At the harmonic transition-state theory on RPBE//rev-vdW-DF2 level, the reaction Mo(PhEt)2* → Mo(PhEt)* + PhEt* on Mo(321) precovered with 0.6 PhEt per nm² (1.67 nm² cell, PhEt: ethylbenzene) (remark: an adsorbate's ring lies on the surface, and has nearly left its metal; may be too fast, as any rise to the separated fragments isn't counted) shows a log₁₀ of the forward rate constant kf (s⁻¹) at 200 °C of 7.6, a log₁₀ of the forward rate constant kf (s⁻¹) at 300 °C of 8.6 and a log₁₀ of the forward rate constant kf (s⁻¹) at 400 °C of 9.3.
At the HSE06 (partly with r²SCAN force constants) + T-matrix level, a Fe-on-C substitution (Fe_{C}) in zinc blende carborundum (off-site Fe (Fe_i-vacancy-like), q = +1, total spin moment 1 μB) (remark: not checked against measurements; the defect's scattering is probably a little low; a charged defect's resonance can depend on the cell's size; leaves out scattering by the defect's spin or reorientation; from a small supercell, whose images affect the defect strongly) shows a f_res,min from the phonon scattering phase shifts, sharp or broad resonance of 3.8 THz.
At the DD-PBE0 on HSE06 geometries level, an Os-on-Al substitution (Os_{Al}) in α-aluminum(III) oxide in R-3c (charge +2, spin 3/2, about C3 symmetry, nucleus: O with 3 Al at 1.90 to 2.07 Å and 1 Os at 1.91 Å, 1.91 Å from the atom with the most spin, mean of 3 alike) shows an isotropic hyperfine parameter a for ¹⁷O of -4.88 MHz, a ¹⁷O dipolar hyperfine coupling T (A∥ = a_iso + 2T) of 5.05 MHz, a ¹⁷O quadrupole coupling constant of -3.77 MHz and an integrated spin magnetization in the atom's Voronoi volume of 0.170 electrons.
According to HSE, nitrogen on oxygen's site with extra fluorine near the interface of amorphous SiO2 on amorphous InGaZnO4, model 2 (within non-crystalline InGaZnO4, 1.5 Å from interface no. 1) (remark: one site in one model; this method missed its lab check) has a one third of the trace of the 14N hyperfine tensor A, atom with the most spin, charge state -1 of 32.3 MHz.
According to harmonic transition-state theory on rev-vdW-DF2, the formation of Rh(CH3C(O)CHC(CH2)O)(acac)* and OH* from Rh(acac)2* and O* on Rh(100) (acac: acetylacetonate) (remark: this method missed its lab check on barriers) has a log10 of the forward rate coefficient in s⁻¹ per surface site at 200 °C, for unit coverages of the reactants of 4.9, a log10 of the forward rate coefficient in s⁻¹ per surface site at 300 °C, for unit coverages of the reactants of 6.1, a log10 of the forward rate coefficient in s⁻¹ per surface site at 400 °C, for unit coverages of the reactants of 7.0 and a log10 of the reverse rate coefficient in s⁻¹ per surface site at 300 °C, for unit coverages of the reacting species of 3.5.
At the r²SCAN+rVV10 level, the band of the bend of OH bonded to Si (mixed with the Si-O stretch of OH bonded to Si; motion of the slab's own bonds; the lower in wavenumber of 2 such; one mode per cell) at the reacting site before the step O-H* + O-MoO2Cl* → (O)2MoO2* + HCl (earlier: MoO2Cl2 binds at O-H and loses Cl as HCl) on Si(100)-(2×1) surface made up of H–Si–Si–OH dimers with all OH groups on one side of the row (cell area 1.2 nm²) (remark: not checked against measurements) shows a per-cell infrared absorption intensity for light polarized normal to the surface of 2.9 km/mol.
At the rev-vdW-DF2 level, Mo((CH3)3CN)2 adsorbed on Mo/Si-terminated tetragonal MoSi2(110) (remark: this method missed its lab check) shows a formation energy taking Mo(s), CH4(g), NH3(g) and H2(g) as the reference states of 4.03 eV.
At the HISS level, a P-on-Si substitution (P_{Si}) in disilicon dinitride oxide in Cmc21 (total magnetic moment 1 μB for q = -2 and 0 μB for q = -3, metastable configuration at q = -2) (remark: it has rearranged away from the named sites; one charge is never the lowest (negative U); this method missed its lab check) shows a transition level ε(2−/3−) measured from the VBM of 6.29 eV and a transition level ε(2−/3−) measured down from the CBM of 1.14 eV.
According to DD-PBE0 on HSE06 geometries, a Ta-on-Zr substitution next to a Sr-on-Zr substitution (Ta_{Zr}–Sr_{Zr}) in m-zirconium(IV) oxide (charge 0, spin 1/2, about C1 symmetry, nucleus: Zr with 7 O at 2.03 to 2.47 Å, 2.04 Å from the atom with the most spin) (remark: this charge is never the stable one; the isotropic part is numerically unsure by about 3 MHz; the isotropic part lacks core polarization) has an isotropic hyperfine parameter a for zirconium-91 of 13.6 MHz.
At the PBEsol on rescaled r²SCAN geometries level, a free-standing (101) slab, 0.83 nm thick, of zirconium trialuminide in I4/mmm (D0₂₃, 17 atomic layers, symmetric Al termination, cleaved 0.49 Å above the next Al plane, 300 K, transport along [010]) (remark: not checked against measurements) shows a ballistic conductance per unit width at E − EF = -0.2 eV of 4.56 G₀/nm, a ballistic conductance per unit width at E − EF = -0.1 eV of 3.91 G₀/nm, a ballistic conductance per unit width at E − EF = +0.1 eV of 4.43 G₀/nm and a ballistic conductance per unit width at E − EF = +0.2 eV of 4.38 G₀/nm.
At the transition-state theory on HSE06-D3(BJ)//r²SCAN+rVV10 with a ωB97M-V cluster correction level, the etch step (*Ge)SiCl3 + Cl(g) → *Ge• + SiCl4(g) (Cl• breaking the last Si-Ge back bond, from the Si side; once the site has reacted with 2 Cl2) on Si0.5Ge0.5(100)-(2×1), with one Cl on each dimer atom (at a site where one Si atom starts bonded to Cl at 2.07, Cl at 2.07, Cl at 2.09, Cl at 2.68, Ge at 2.55 Å, 1.22 nm² cell) (remark: r2SCAN+rVV10 missed its lab check on barriers; includes the strain of a crowded layer; one random arrangement of the alloy; semilocal DFT tends to lower or remove radicals' barriers) shows a log10 of the surface reaction rate constant in s⁻¹ at 25 °C, from the adsorbed state of 0.2, a log10 of the surface reaction rate constant in s⁻¹ at 250 °C, from the adsorbed state of 5.5 and a log10 of the surface reaction rate constant in s⁻¹ at 600 °C, from the adsorbed state of 8.3.
At the HSE06 + transition-state theory with r²SCAN prefactors level, fluorine substituting for oxygen in amorphous indium zinc oxide with In:Zn = 5:1 (site-averaged value) (remark: a learned potential made the glass; not checked against measurements; a lower hop is often missed; one hop doesn't show how mobile it is) shows a log10 of the F hopping rate in s⁻¹ over the lowest barrier, charge state +1, at 100 °C of -8.4, a log10 of the F hopping rate in s⁻¹ over the lowest barrier, charge state +1, at 250 °C of -2.4 and a log10 of the F hopping rate in s⁻¹ over the lowest barrier, charge state +1, at 400 °C of 0.9.
According to optB88-vdW//rev-vdW-DF2, Al(N(CH3)2) adsorbed on Al/Cu-terminated η2-CuAl(001) (axes b < c < a) (remark: the same calculation in rev-vdW-DF2 missed its lab check) has a formation energy taking Al(s), CH4(g), NH3(g) and H2(g) as the reference states of 0.42 eV.
At the optB86b-vdW on r²SCAN geometries level, Ir impurity in tantalum disilicide in P6222 (chemical potentials bounded by the elemental phases or spontaneous vacancy formation, competing compounds not considered) (remark: the same calculation in r2SCAN missed its lab check) shows an equilibrium Ea for Si-vacancy-assisted diffusion from the ground-state site, Ta-rich of 1.92 eV and an activation energy for Si-vacancy-mediated diffusion at equilibrium under Si-rich conditions, referenced to the most stable site of 3.56 eV.
At the ωB97X-D3(BJ) level, the prereaction complex for gas-phase formation of Mo(CH3CH2O)Cl3 and HCl from MoCl4 and CH3CH2OH by protonolysis (S = 1) shows a S_rel (298 K, 1 bar, separated reactants as zero) of -152.5 J/(mol K), a Hirshfeld fragment charge (first reactant) of -0.20 e and a summed atomic spin populations Σρ_spin of the reactant 1 fragment of 1.96.
According to HSE06 band edges on the r²SCAN+rVV10 line-up, the short-circuited TiN(111)/wz-Al0.67Sc0.33N(0001)/TiN(111) heterostructure with each electrode terminated by its Ti plane (8 cation layers, zigzag-chain ordered alloy, rock-salt TiN lattice-matched to the film, abrupt monodomain, interfacial electrode metal plane at the top interface substituted by Nb, polarization directed toward the top interface) (remark: this method missed its lab check; the electrode is strained by up to 5.6%) has an electron SBH at the interface on the tail side of the polarization vector of 1.03 eV, an electron Schottky barrier height with polarization pointing toward the interface of 1.97 eV, a hole barrier height for polarization directed away from the interface of 3.26 eV and a Schottky barrier for holes ΦBp (P toward the contact) of 2.31 eV.
At the B2GP-PLYP-D3(BJ)//ωB97X-D3(BJ) level, the gas-phase ion-pair formation e⁻ + Hf(NHMe)(NMe2)3 → Hf(NMe2)3⁺ + NHMe⁻ + e⁻ (remark: not checked against measurements) shows a 0 K thermochemical threshold energy of 9.16 eV.
According to optB88-vdW//rev-vdW-DF2, the reaction Ti(N(CH3)2)2Cl2* → Ti(N(CH3)2)Cl2* + N(CH3)2* on Al-terminated γ-TiAl(110) precovered with 3.7 CH3CH(CH2)CH3 per nm² (1.37 nm² cell) (remark: the same calculation in rev-vdW-DF2 missed its lab check on clean surfaces' barriers; the surface itself rearranges; the layer rearranges into a higher form than its reference, and a lower one may exist; may include a further rebuilding of the surface) has an energy barrier for the surface reaction from the adsorbed initial state of 2.06 eV and an apparent activation energy relative to the gas-phase reactant of 1.28 eV.
At the LAK on r²SCAN geometries level, Si-doped InSb (F-43m, 9.0×10²⁰ cm⁻³, 6.25% of In sites substituted) (periodic dopant array, charge state q = 0, cell fixed to the undoped r2SCAN+rVV10 lattice, no SOC) (remark: the same calculation in HSE06 missed its lab check) shows a Moss–Burstein shift from rigid-band filling of the pure host to the same electron concentration of 1.071 eV, a rigid-band electron optical effective mass of the undoped host at equal carrier density of 0.210 m0 and an unscreened plasma energy Ep for an equal density of conduction electrons in the frozen band structure of the undoped crystal of 2.43 eV.
According to LDA on r²SCAN+rVV10 geometries, a shorted capacitor of polar (Pca21) ZrO2 (001) between Mo(110) electrodes (8 cation planes thick, bcc Mo strained to fit the film, abrupt single-domain model, polarization counted from cubic fluorite, with 1/2 O removed and 1/2 F added for each outermost cation at its top interface) (remark: not checked against measurements) has an up-minus-down polarization difference in n-type SBH, averaged over both electrodes of 0.11 eV and an energy of the up-polarized state relative to the down-polarized state of -0.15 J/m2.
According to TASK, V_P close to the coherent In0.5Ga0.5P/GaAs(001) heterointerface, In0.5Ga0.5P strained to GaAs (0.7 Å into In0.5Ga0.5P from interface no. 1, site having 3 Ga and 1 In atoms as bonding partners) (remark: one site in one model; the same calculation in HSE06 missed its lab check) has a U_eff (q = +2) of -0.33 eV and a U_eff (q = +1) of 1.20 eV.
At the GGA-PBEsol level, the band of the in-plane vibration of H bonded to three Ir (the higher in wavenumber of 2 such; one mode per cell) at the reacting site after the step Ru(EtCp)2 → C14H17Ru* + H* (Ru(EtCp)2 dissociates at a C-H bond of an ethyl's CH3) on pristine Ir(111) slab (cell area 1.0 nm²) (remark: not checked against measurements; the product may have lower forms) shows a per-cell infrared absorption intensity for light polarized normal to the surface of 0.0 km/mol.
According to HSE06 on r²SCAN geometries, diamond-structure Ge (Fd-3m) in which S replaces 1.56% of the atoms (N_S = 6.8×10²⁰ cm⁻³) (periodic dopants in the neutral charge state, undoped r2SCAN lattice vectors, spin-orbit effects omitted, bottom of the conduction band taken at L) (remark: not checked against measurements; its carriers are neither clearly free nor bound) has an energy separation of filled and empty bands in the doped crystal at the calculated k-points of 0.016 eV.
According to HSE06 on r²SCAN geometries, a Ga atom (bonded to 4 O; 3.59 Å from the defect) (the higher in coupling of 2 such) at an O vacancy holding one H (charge +1; as H on metal; the missing O was bonded to 3 Ga; nearest metals Ga at 1.9 Å, Ga at 2.1 Å, Ga at 2.4 Å, Ga at 3.4 Å and Ga at 3.6 Å) in non-crystalline In-Ga oxide of metal composition In:Ga = 1:5 (remark: such values missed their lab check; a learned potential made the glass; includes a lasting rearrangement of the glass) has a nuclear quadrupole coupling constant C_Q of ⁷¹Ga of 24.6 MHz.